Computed values

formula, space group, case, functional, remark, workfunction [eV]
CrTiC2(10-10), R-3m, slab thickness = 5.1 Å, DFT (PBE), doubtful, 4.3